We ran r2SCAN meta-GGA on an O atom (bonded to 2 Ga and 1 Zn; 3.17 Å from the defect) at an O vacancy (charge +2; the missing O was bonded to 3 Ga; nearest metals Ga at 2.0 Å, Ga at 2.5 Å, Ga at 3.1 Å, Ga at 3.5 Å and Ga at 3.5 Å) in amorphous GaZnO_x (Ga/Zn = 2/1) (remark: not checked against measurements; a learned potential made the glass; without the cell's charged background, about 0.2 eV higher per unit of positive charge; with the core hole its sign may differ) and found that its O 1s BE shift (initial state only) vs. mean O BE of the defect-free film is 0.20 eV and its defect-induced initial-state shift in the O 1s binding energy of the same atom is -0.07 eV.
We ran r2SCAN meta-GGA on an O atom (bonded to 2 In and 2 Zn; 2.88 Å from the defect) at an O vacancy (charge 0; the missing O was bonded to 4 Zn; nearest metals Zn at 1.6 Å, Zn at 1.7 Å, Zn at 1.8 Å, Zn at 2.4 Å and Zn at 3.4 Å) in amorphous InZnO_x (In/Zn = 1/2) (remark: not checked against measurements; a learned potential made the glass; with the core hole its sign may differ) and found that its O 1s BE shift (initial state only) vs. mean O BE of the defect-free film is 0.02 eV and its defect-induced initial-state shift in the O 1s binding energy of the same atom is -0.02 eV.
When an O atom (bonded to 3 Ga and 1 Zn; 3.87 Å from the defect) at interstitial H (charge +1; as a hydroxyl; nearest metals Zn at 2.2 Å, Zn at 2.4 Å, In at 2.6 Å, Zn at 2.6 Å and Ga at 2.9 Å) in amorphous In-Ga-Zn oxide (In:Ga:Zn = 1:3:2) is calculated with r2SCAN meta-GGA (remark: not checked against measurements; a learned potential made the glass; without the cell's charged background, about 0.2 eV higher per unit of positive charge; with the core hole its sign may differ), the O 1s BE shift (initial state only) vs. mean O BE of the defect-free film is -0.02 eV and the defect-induced initial-state shift in the O 1s binding energy of the same atom is 0.04 eV.
When an O atom (bonded to 1 In, 1 Ga and 2 Zn; 2.60 Å from the defect) at an O vacancy holding one H (charge -1; as H on metal; the missing O was bonded to 2 In and 1 Ga; nearest metals In at 2.0 Å, In at 2.1 Å, Ga at 2.1 Å, Zn at 2.7 Å and Zn at 3.2 Å) in a-InGaZnO (In:Ga:Zn = 2:1:1) is calculated with r2SCAN meta-GGA (remark: not checked against measurements; a learned potential made the glass; it may ionize in a larger cell; metals trap two of the electrons, and in HSE06 such forms are almost never as stable as charge +1; without the cell's charged background, about 0.2 eV higher per unit of positive charge; with the core hole its sign may differ), the O 1s BE shift (initial state only) vs. mean O BE of the defect-free film is -0.24 eV and the defect-induced initial-state shift in the O 1s binding energy of the same atom is -0.20 eV.
We ran r2SCAN meta-GGA on an O atom (neighbours Ga at 1.87 Å (which has 4 O), Ga at 1.92 Å (5 O), In at 2.10 Å (6 O); 2.48 Å from the defect) at an O vacancy (charge +2; the missing O was bonded to 1 In and 2 Ga; nearest metals Ga at 2.1 Å, In at 2.2 Å, Ga at 2.6 Å, Ga at 2.8 Å and In at 3.6 Å) in amorphous In-Ga oxide (In:Ga = 2:1) (remark: not checked against measurements; a learned potential made the glass; includes a lasting rearrangement of the glass; without the cell's charged background, about 0.2 eV higher per unit of positive charge; with the core hole its sign may differ) and found that its O 1s BE shift (initial state only) vs. mean O BE of the defect-free film is 0.29 eV and its defect-induced initial-state shift in the O 1s binding energy of the same atom is 0.76 eV.
When an O atom (bonded to 3 In; to 4 In without the defect; 1.81 Å from the defect) at an O vacancy (charge +2; the missing O was bonded to 2 In and 1 Ga; nearest metals In at 1.4 Å, In at 2.5 Å, Zn at 2.9 Å, Ga at 3.0 Å and Zn at 3.3 Å) in a-InGaZnO (In:Ga:Zn = 5:1:3) is calculated with r2SCAN meta-GGA (remark: not checked against measurements; a learned potential made the glass; includes a lasting rearrangement of the glass; without the cell's charged background, about 0.2 eV higher per unit of positive charge; with the core hole its sign may differ), the O 1s BE shift (initial state only) vs. mean O BE of the defect-free film is -0.40 eV and the defect-induced initial-state shift in the O 1s binding energy of the same atom is -0.32 eV.
We ran r2SCAN meta-GGA on an O atom (bonded to 3 In and 1 Ga; 2.71 Å from the defect) at an O vacancy with one H 6.8 Å away (charge +1; as H on metal; the missing O was bonded to 2 In, 1 Ga and 1 Zn; the metals nearest to the vacant site are Zn at 1.9 Å, In at 1.9 Å, Ga at 2.3 Å, In at 2.5 Å and In at 3.4 Å) in a-InGaZnO (In:Ga:Zn = 3:2:1) (remark: not checked against measurements; a learned potential made the glass; includes a lasting rearrangement of the glass; without the cell's charged background, about 0.2 eV higher per unit of positive charge; with the core hole its sign may differ) and found that its O 1s BE shift (initial state only) vs. mean O BE of the defect-free film is 0.51 eV and its defect-induced initial-state shift in the O 1s binding energy of the same atom is 0.28 eV.
When an O atom (bonded to 1 In, 1 Ga and 1 Zn; 3.85 Å from the defect) at an O vacancy (charge +2; the missing O was bonded to 1 In, 1 Ga and 1 Zn; nearest metals Ga at 1.9 Å, Zn at 2.0 Å, In at 2.6 Å, Ga at 3.3 Å and Ga at 3.3 Å) in a-InGaZnO (In:Ga:Zn = 2:1:2) is calculated with r2SCAN meta-GGA (remark: not checked against measurements; a learned potential made the glass; includes a lasting rearrangement of the glass; without the cell's charged background, about 0.2 eV higher per unit of positive charge; with the core hole its sign may differ), the O 1s BE shift (initial state only) vs. mean O BE of the defect-free film is 0.08 eV and the defect-induced initial-state shift in the O 1s binding energy of the same atom is 0.34 eV.
We ran r2SCAN meta-GGA on an O atom (bonded to 4 Zn; 2.94 Å from the defect) at an O vacancy holding one H (charge +1; as H on metal; the missing O was bonded to 1 Ga and 3 Zn; nearest metals Zn at 1.7 Å, Zn at 2.3 Å, Zn at 2.5 Å, Zn at 2.6 Å and Ga at 3.3 Å) in amorphous GaZnO_x (Ga/Zn = 1/2) (remark: not checked against measurements; a learned potential made the glass; includes a lasting rearrangement of the glass; without the cell's charged background, about 0.2 eV higher per unit of positive charge; with the core hole its sign may differ) and found that its O 1s BE shift (initial state only) vs. mean O BE of the defect-free film is -0.40 eV and its defect-induced initial-state shift in the O 1s binding energy of the same atom is 0.20 eV.
We ran r2SCAN meta-GGA on an O atom (bonded to 1 In, 1 Ga and 1 Zn; 3.92 Å from the defect) at an O vacancy with one H 4.0 Å away (charge -1; as H on metal; the missing O was bonded to 2 In and 1 Ga; the metals nearest to the vacant site are Zn at 1.7 Å, In at 2.0 Å, In at 2.5 Å, Zn at 3.0 Å and Ga at 3.5 Å) in InGaZnO4 (amorphous, quench rate = 270 K/ps) (remark: not checked against measurements; a learned potential made the glass; it may ionize in a larger cell; metals trap two of the electrons, and in HSE06 such forms are almost never as stable as charge +1; without the cell's charged background, about 0.2 eV higher per unit of positive charge; with the core hole its sign may differ) and found that its O 1s BE shift (initial state only) vs. mean O BE of the defect-free film is -0.44 eV and its defect-induced initial-state shift in the O 1s binding energy of the same atom is -0.03 eV.
When an O atom (bonded to 1 In and 3 Zn; 3.36 Å from the defect) at interstitial H (charge +1; as a hydroxyl; nearest metals Zn at 2.3 Å, Zn at 2.3 Å, Zn at 2.6 Å, In at 2.6 Å and In at 2.8 Å) in amorphous InZnO_x (In/Zn = 1/1) is calculated with r2SCAN meta-GGA (remark: not checked against measurements; a learned potential made the glass; without the cell's charged background, about 0.2 eV higher per unit of positive charge; with the core hole its sign may differ), the O 1s BE shift (initial state only) vs. mean O BE of the defect-free film is -0.06 eV and the defect-induced initial-state shift in the O 1s binding energy of the same atom is 0.04 eV.
When an O atom (bonded to 4 Zn; 3.48 Å from the defect) at an O vacancy (charge +2; the missing O was bonded to 1 Ga and 3 Zn; nearest metals Zn at 2.0 Å, Zn at 2.5 Å, Zn at 2.8 Å, Zn at 2.8 Å and Ga at 3.0 Å) in a-InGaZnO (In:Ga:Zn = 1:3:6) is calculated with r2SCAN meta-GGA (remark: not checked against measurements; a learned potential made the glass; includes a lasting rearrangement of the glass; without the cell's charged background, about 0.2 eV higher per unit of positive charge; with the core hole its sign may differ), the O 1s BE shift (initial state only) vs. mean O BE of the defect-free film is 0.19 eV and the defect-induced initial-state shift in the O 1s binding energy of the same atom is 0.17 eV.
We ran r2SCAN meta-GGA on an O atom (bonded to 1 In and 3 Zn; 3.52 Å from the defect) at an O vacancy (charge 0; the missing O was bonded to 2 In, 1 Ga and 1 Zn; nearest metals Zn at 1.7 Å, In at 2.1 Å, In at 2.1 Å, Ga at 2.5 Å and In at 3.3 Å) in amorphous In-Ga-Zn oxide (In:Ga:Zn = 1:2:1) (remark: not checked against measurements; a learned potential made the glass; with the core hole its sign may differ) and found that its O 1s BE shift (initial state only) vs. mean O BE of the defect-free film is 0.16 eV and its defect-induced initial-state shift in the O 1s binding energy of the same atom is -0.20 eV.
When an O atom (bonded to 1 In and 3 Zn; 2.67 Å from the defect) (the higher in shift of 2 such) at an O vacancy with one H 4.2 Å away (charge -1; as H on metal; the missing O was bonded to 4 Zn; the metals nearest to the vacant site are Zn at 1.5 Å, Zn at 1.7 Å, In at 2.1 Å, Zn at 2.7 Å and Zn at 3.3 Å) in amorphous In-Ga-Zn oxide (In:Ga:Zn = 1:1:4) is calculated with r2SCAN meta-GGA (remark: not checked against measurements; a learned potential made the glass; it may ionize in a larger cell; metals trap two of the electrons, and in HSE06 such forms are almost never as stable as charge +1; without the cell's charged background, about 0.2 eV higher per unit of positive charge; with the core hole its sign may differ), the O 1s BE shift (initial state only) vs. mean O BE of the defect-free film is -0.11 eV and the defect-induced initial-state shift in the O 1s binding energy of the same atom is -0.08 eV.
We ran r2SCAN meta-GGA on an O atom (bonded to 2 Ga and 1 Zn; 2.42 Å from the defect) at an O vacancy (charge +2; the missing O was bonded to 2 Ga and 1 Zn; nearest metals Ga at 2.1 Å, Ga at 2.4 Å, Ga at 2.8 Å, Ga at 3.0 Å and Zn at 3.2 Å) in a-InGaZnO (In:Ga:Zn = 1:4:1) (remark: not checked against measurements; a learned potential made the glass; without the cell's charged background, about 0.2 eV higher per unit of positive charge; with the core hole its sign may differ) and found that its O 1s BE shift (initial state only) vs. mean O BE of the defect-free film is 0.12 eV and its defect-induced initial-state shift in the O 1s binding energy of the same atom is 0.04 eV.
We ran r2SCAN meta-GGA on an O atom (bonded to 3 In and 1 Ga; 3.55 Å from the defect) at interstitial H (charge +1; as a hydroxyl; nearest metals In at 2.5 Å, Zn at 2.6 Å, In at 2.6 Å, Zn at 2.7 Å and Zn at 2.8 Å) in amorphous In-Ga-Zn oxide (In:Ga:Zn = 2:1:3) (remark: not checked against measurements; a learned potential made the glass; without the cell's charged background, about 0.2 eV higher per unit of positive charge; with the core hole its sign may differ) and found that its O 1s BE shift (initial state only) vs. mean O BE of the defect-free film is -0.14 eV and its defect-induced initial-state shift in the O 1s binding energy of the same atom is 0.07 eV.
When an O atom (bonded to 4 In; 3.26 Å from the defect) at interstitial H (charge -1; as a hydroxyl; nearest metals In at 2.5 Å, In at 2.7 Å, In at 2.9 Å, In at 2.9 Å and In at 3.1 Å) in In2O3 in the amorphous state is calculated with r2SCAN meta-GGA (remark: not checked against measurements; a learned potential made the glass; the structure isn't a minimum in HSE06; it may ionize in a larger cell; metals trap two of the electrons, and in HSE06 such forms are almost never as stable as charge +1; without the cell's charged background, about 0.2 eV higher per unit of positive charge; with the core hole its sign may differ), the O 1s BE shift (initial state only) vs. mean O BE of the defect-free film is -0.01 eV and the defect-induced initial-state shift in the O 1s binding energy of the same atom is -0.07 eV.
When an O atom (bonded to 1 Ga and 2 Zn; 3.55 Å from the defect) at an O vacancy (charge +2; the missing O was bonded to 2 Ga and 1 Zn; nearest metals Ga at 2.0 Å, Ga at 2.1 Å, Zn at 2.5 Å, Ga at 3.3 Å and Ga at 3.4 Å) in amorphous GaZnO_x (Ga/Zn = 1/1) is calculated with r2SCAN meta-GGA (remark: not checked against measurements; a learned potential made the glass; without the cell's charged background, about 0.2 eV higher per unit of positive charge; with the core hole its sign may differ), the O 1s BE shift (initial state only) vs. mean O BE of the defect-free film is -0.23 eV and the defect-induced initial-state shift in the O 1s binding energy of the same atom is -0.10 eV.
When an O atom (bonded to 3 Ga; 2.63 Å from the defect) at an O vacancy with one H 2.4 Å away (charge -1; as H on metal; the missing O was bonded to 1 In and 2 Ga; the metals nearest to the vacant site are Ga at 1.3 Å, In at 1.9 Å, Ga at 2.2 Å, Ga at 3.6 Å and In at 3.6 Å) in amorphous InGaO_x (In/Ga = 1/1) is calculated with r2SCAN meta-GGA (remark: not checked against measurements; a learned potential made the glass; metals trap two of the electrons, and in HSE06 such forms are almost never as stable as charge +1; without the cell's charged background, about 0.2 eV higher per unit of positive charge; with the core hole its sign may differ), the O 1s BE shift (initial state only) vs. mean O BE of the defect-free film is 0.38 eV and the defect-induced initial-state shift in the O 1s binding energy of the same atom is 0.42 eV.
We ran r2SCAN meta-GGA on an O atom (bonded to 1 In and 2 Ga; 3.39 Å from the defect) at interstitial H (charge +1; as a hydroxyl; nearest metals Ga at 2.5 Å, Ga at 2.6 Å, Ga at 2.6 Å, Zn at 2.7 Å and In at 2.8 Å) in amorphous In-Ga-Zn oxide (In:Ga:Zn = 2:3:1) (remark: not checked against measurements; a learned potential made the glass; without the cell's charged background, about 0.2 eV higher per unit of positive charge; with the core hole its sign may differ) and found that its O 1s BE shift (initial state only) vs. mean O BE of the defect-free film is 0.28 eV and its defect-induced initial-state shift in the O 1s binding energy of the same atom is 0.02 eV.
We ran r2SCAN meta-GGA on an O atom (bonded to 4 In; 3.45 Å from the defect) at an O vacancy (charge +2; the missing O was bonded to 1 In and 2 Zn; nearest metals In at 2.2 Å, Zn at 2.3 Å, Zn at 2.5 Å, In at 3.2 Å and In at 3.7 Å) in amorphous InZnO_x (In/Zn = 5/1) (remark: not checked against measurements; a learned potential made the glass; without the cell's charged background, about 0.2 eV higher per unit of positive charge; with the core hole its sign may differ) and found that its O 1s BE shift (initial state only) vs. mean O BE of the defect-free film is 0.52 eV and its defect-induced initial-state shift in the O 1s binding energy of the same atom is 0.41 eV.
We ran r2SCAN meta-GGA on an O atom (bonded to 1 In and 2 Zn; 3.55 Å from the defect) at an O vacancy (charge 0; the missing O was bonded to 2 In and 2 Zn; nearest metals In at 1.8 Å, In at 1.9 Å, Zn at 2.0 Å, Zn at 2.6 Å and Ga at 3.7 Å) in a-InGaZnO (In:Ga:Zn = 5:1:6) (remark: not checked against measurements; a learned potential made the glass; with the core hole its sign may differ) and found that its O 1s BE shift (initial state only) vs. mean O BE of the defect-free film is -0.53 eV and its defect-induced initial-state shift in the O 1s binding energy of the same atom is -0.10 eV.
We ran r2SCAN meta-GGA on an O atom (bonded to 1 In and 3 Ga; 3.75 Å from the defect) at an O vacancy holding one H (charge +1; as H on metal; the missing O was bonded to 1 In and 2 Ga; nearest metals Ga at 1.9 Å, In at 2.3 Å, Ga at 2.5 Å, Ga at 2.8 Å and Ga at 3.5 Å) in amorphous InGaO_x (In/Ga = 1/2) (remark: not checked against measurements; a learned potential made the glass; without the cell's charged background, about 0.2 eV higher per unit of positive charge; with the core hole its sign may differ) and found that its O 1s BE shift (initial state only) vs. mean O BE of the defect-free film is 0.24 eV and its defect-induced initial-state shift in the O 1s binding energy of the same atom is 0.12 eV.
We ran r2SCAN meta-GGA on an O atom (bonded to 2 In and 1 Ga; 2.98 Å from the defect) at an O vacancy holding one H (charge -1; as H on metal; the missing O was bonded to 2 In and 2 Zn; nearest metals Zn at 1.7 Å, Zn at 2.0 Å, In at 2.1 Å, In at 2.1 Å and In at 3.1 Å) in a-InGaZnO (In:Ga:Zn = 1:1:2) (remark: not checked against measurements; a learned potential made the glass; it may ionize in a larger cell; metals trap two of the electrons, and in HSE06 such forms are almost never as stable as charge +1; without the cell's charged background, about 0.2 eV higher per unit of positive charge; with the core hole its sign may differ) and found that its O 1s BE shift (initial state only) vs. mean O BE of the defect-free film is 0.05 eV and its defect-induced initial-state shift in the O 1s binding energy of the same atom is -0.16 eV.
We ran r2SCAN meta-GGA on an O atom (bonded to 4 In; 2.52 Å from the defect) at interstitial H (charge -1; as H on metal; nearest metals In at 1.8 Å, Ga at 2.3 Å, In at 2.9 Å, In at 2.9 Å and In at 3.7 Å) in a-InGaZnO (In:Ga:Zn = 10:1:1) (remark: not checked against measurements; a learned potential made the glass; usually not the lowest form at this charge; without the cell's charged background, about 0.2 eV higher per unit of positive charge; with the core hole its sign may differ) and found that its O 1s BE shift (initial state only) vs. mean O BE of the defect-free film is -0.20 eV and its defect-induced initial-state shift in the O 1s binding energy of the same atom is -0.52 eV.
We ran r2SCAN meta-GGA on an O atom (bonded to 3 Ga; 3.01 Å from the defect) (the higher in shift of 2 such) at an O vacancy holding one H (charge -1; as H on metal; the missing O was bonded to 3 Ga; nearest metals Ga at 1.7 Å, Ga at 1.7 Å, Ga at 2.0 Å, Ga at 3.3 Å and Ga at 3.3 Å) in Ga2O3 in the amorphous state (remark: not checked against measurements; a learned potential made the glass; metals trap two of the electrons; without the cell's charged background, about 0.2 eV higher per unit of positive charge; with the core hole its sign may differ) and found that its O 1s BE shift (initial state only) vs. mean O BE of the defect-free film is -0.31 eV and its defect-induced initial-state shift in the O 1s binding energy of the same atom is -0.39 eV.
We ran r2SCAN meta-GGA on an O atom (bonded to 1 Ga and 2 Zn; 3.11 Å from the defect) at interstitial H (charge -1; as a hydroxyl; nearest metals Ga at 2.3 Å, Zn at 2.6 Å, Zn at 2.7 Å, Ga at 2.7 Å and Ga at 3.4 Å) in amorphous GaZnO_x (Ga/Zn = 1/5) (remark: not checked against measurements; a learned potential made the glass; metals trap two of the electrons, and in HSE06 such forms are almost never as stable as charge +1; without the cell's charged background, about 0.2 eV higher per unit of positive charge; with the core hole its sign may differ) and found that its O 1s BE shift (initial state only) vs. mean O BE of the defect-free film is -0.06 eV and its defect-induced initial-state shift in the O 1s binding energy of the same atom is 0.16 eV.
When an O atom (bonded to 3 In and 1 Zn; 3.06 Å from the defect) at an O vacancy (charge +2; the missing O was bonded to 2 In, 1 Ga and 1 Zn; nearest metals In at 2.1 Å, Zn at 2.3 Å, Ga at 2.5 Å, In at 2.7 Å and In at 3.4 Å) in a-InGaZnO (In:Ga:Zn = 4:2:3) is calculated with r2SCAN meta-GGA (remark: not checked against measurements; a learned potential made the glass; without the cell's charged background, about 0.2 eV higher per unit of positive charge; with the core hole its sign may differ), the O 1s BE shift (initial state only) vs. mean O BE of the defect-free film is 0.47 eV and the defect-induced initial-state shift in the O 1s binding energy of the same atom is -0.04 eV.
When an O atom (bonded to 2 Ga and 1 Zn; 3.00 Å from the defect) at an O vacancy holding two H (charge +2; as one H on metal and a hydroxyl; the missing O was bonded to 3 Ga; nearest metals Ga at 1.9 Å, Ga at 2.0 Å, Ga at 2.1 Å, Zn at 3.0 Å and Ga at 3.1 Å) in amorphous GaZnO_x (Ga/Zn = 5/1) is calculated with r2SCAN meta-GGA (remark: not checked against measurements; a learned potential made the glass; without the cell's charged background, about 0.2 eV higher per unit of positive charge; with the core hole its sign may differ), the O 1s BE shift (initial state only) vs. mean O BE of the defect-free film is -0.09 eV and the defect-induced initial-state shift in the O 1s binding energy of the same atom is 0.11 eV.
When an O atom (bonded to 4 Zn; 3.17 Å from the defect) at an O vacancy (charge 0; the missing O was bonded to 1 In and 3 Zn; nearest metals Zn at 1.7 Å, Zn at 1.9 Å, Zn at 2.0 Å, In at 2.6 Å and Zn at 3.1 Å) in amorphous InZnO_x (In/Zn = 1/5) is calculated with r2SCAN meta-GGA (remark: not checked against measurements; a learned potential made the glass; it may ionize in a larger cell; with the core hole its sign may differ), the O 1s BE shift (initial state only) vs. mean O BE of the defect-free film is 0.00 eV and the defect-induced initial-state shift in the O 1s binding energy of the same atom is -0.26 eV.
We ran r2SCAN meta-GGA on an O atom (bonded to 2 In and 1 Ga; 3.32 Å from the defect) at an O vacancy holding one H (charge +1; as H on metal; the missing O was bonded to 3 In and 1 Ga; nearest metals In at 2.1 Å, In at 2.1 Å, Ga at 2.4 Å, In at 2.6 Å and In at 3.6 Å) in amorphous InGaO_x (In/Ga = 3/1) (remark: not checked against measurements; a learned potential made the glass; without the cell's charged background, about 0.2 eV higher per unit of positive charge; with the core hole its sign may differ) and found that its O 1s BE shift (initial state only) vs. mean O BE of the defect-free film is -0.11 eV and its defect-induced initial-state shift in the O 1s binding energy of the same atom is 0.04 eV.